Computed values

Task: estimate the BEEF-vdW result for Pt substituting for Cu (4-fold site) in Ba2MgCu3Sb4 (C222) (1 in 9).
Answer: mean density of states in a window of roughly ±0.4 eV centred on E_F 0.250 states/eV per atom

Q: What does r2SCAN+SOC give for neutral N in an interstitial position in intermetallic Ba2Pd3In (#166) (cell size N_atoms = 24)?
A: The mean density of states in a window of roughly ±0.4 eV centred on E_F is 0.457 states/eV per atom.

Task: estimate the DFT-PBEsol result for a Nb dopant on a W site (next to 8 V) in intermetallic V5W4 (#164) (1/16 substitution).
Answer: mean density of states in a window of roughly ±0.4 eV centred on E_F 1.011 states/eV per atom

Q: What does DFT-PBEsol give for a Cu dopant on an Ag site in intermetallic Sr2Ir3AgSn4 (#115) (1/4 substitution)?
A: The mean density of states in a window of roughly ±0.4 eV centred on E_F is 0.601 states/eV per atom.

Task: estimate the DFT-r2SCAN result for A15 Nb3Ir.
Answer: mean density of states in a window of roughly ±0.4 eV centred on E_F 0.699 states/eV per atom

Q: What does HSEsol give for a Fe dopant on a Ru site in barium nickel ruthenium germanide BaNiRuGe2 (#119) (1/5 substitution)?
A: The mean density of states in a window of roughly ±0.4 eV centred on E_F is 0.247 states/eV per atom.

Q: What does BEEF-vdW give for a Ga dopant on a Ge site in lanthanum tantalum germanide LaTaGe (#129) (1/8 substitution)?
A: The mean density of states in a window of roughly ±0.4 eV centred on E_F is 0.811 states/eV per atom.

Task: estimate the WC result for Pt substituting for Co (next to 12 Co) in Co21B6Ge2 (Fm-3m) (1 in 21).
Answer: mean density of states in a window of roughly ±0.4 eV centred on E_F 1.132 states/eV per atom, spin polarization ratio near the Fermi energy -25.55 %, total magnetization of the cell 15.24 μ_B and largest on-site spin moment 1.057 μ_B

Q: What does DFT (LDA) give for MnRhAsO (#129)?
A: The mean density of states in a window of roughly ±0.4 eV centred on E_F is 0.378 states/eV per atom and the largest on-site spin moment is 3.995 μ_B.

Q: What does DFT-PBEsol give for O substituting for C in Mo2Ga2C (P63/mmc) (25% O) (remark: doubtful: the cells may differ in a second way, such as a distortion that only some of them made, so their differences needn't come from the stated change)?
A: The mean density of states in a window of roughly ±0.4 eV centred on E_F is 0.471 states/eV per atom.

Task: estimate the DFT-r2SCAN result for neutral Cu on the Al site in intermetallic CuGaAl (#129) (cell size N_atoms = 24).
Answer: mean density of states in a window of roughly ±0.4 eV centred on E_F 0.291 states/eV per atom

Task: estimate the DFT-HSE06 result for intermetallic TiV5W6 (#71).
Answer: mean density of states in a window of roughly ±0.4 eV centred on E_F 0.803 states/eV per atom

Task: estimate the DFT-PBEsol result for a neutral Te vacancy (8-fold site) in yttrium gold telluride Y7Au2Te2 (#44) (cell size N_atoms = 33).
Answer: mean density of states in a window of roughly ±0.4 eV centred on E_F 1.024 states/eV per atom

Q: What does DFT-HSE06 give for a neutral Sc vacancy (next to 2 Al, 6 Mg and 6 Sc) in intermetallic Mg5Sc6Al (#65) (cell size N_atoms = 36)?
A: The mean density of states in a window of roughly ±0.4 eV centred on E_F is 0.724 states/eV per atom.

Task: estimate the r2SCAN+D3(BJ)-ATM result for C substituting for O (site 3 of 4) in La4Al3O10 (I4/mmm) (10% C).
Answer: mean density of states in a window of roughly ±0.4 eV centred on E_F 0.157 states/eV per atom

Q: What does r2SCAN+rVV10 give for Ag substituting for Ni (site 1 of 2) in Hf2ZrNi2Si3 (C2/m) (1 in 12)?
A: The mean density of states in a window of roughly ±0.4 eV centred on E_F is 0.469 states/eV per atom.

Task: estimate the r2SCAN+SOC result for neutral C in an interstitial position in zirconium nickel germanide Zr4NiGe (#97) (cell size N_atoms = 24).
Answer: mean density of states in a window of roughly ±0.4 eV centred on E_F 0.951 states/eV per atom

Q: What does WC give for intermetallic ZrTiMoCu (#216)?
A: The mean density of states in a window of roughly ±0.4 eV centred on E_F is 0.788 states/eV per atom.

Task: estimate the MS-B86bl result for neutral Sn on the Hf site in intermetallic HfNi6Sn (#123) (cell size N_atoms = 32).
Answer: mean density of states in a window of roughly ±0.4 eV centred on E_F 0.654 states/eV per atom

Q: What does DFT-PBEsol give for CoCuF6 (R-3) (remark: doubtful)?
A: The mean density of states in a window of roughly ±0.4 eV centred on E_F is 0.676 states/eV per atom, the spin polarization ratio near the Fermi energy is -50.39 % and the largest on-site spin moment is 2.506 μ_B.

Q: What does r2SCAN+SOC give for a F dopant on an O site (next to 2 Ti and 1 W) in tungsten titanium oxide WTiO4 (#119) (with 12.5% fluorine)?
A: The mean density of states in a window of roughly ±0.4 eV centred on E_F is 0.185 states/eV per atom.

Q: What does DFT (LDA) give for a neutral Ga-on-Zr antisite (15-fold site) in Zr3GaO (Cmcm) (30-atom cell)?
A: The mean density of states in a window of roughly ±0.4 eV centred on E_F is 0.614 states/eV per atom.

Q: What does DFT-HSE06 give for a neutral O vacancy in Ba5Bi3O (Fmmm) (36-atom cell)?
A: The mean density of states in a window of roughly ±0.4 eV centred on E_F is 0.189 states/eV per atom.

Task: estimate the r2SCAN+D3(BJ)-ATM result for neutral Cu on the Ti site in intermetallic Ti2Cu3Al3 (#47) (cell size N_atoms = 32).
Answer: mean density of states in a window of roughly ±0.4 eV centred on E_F 0.625 states/eV per atom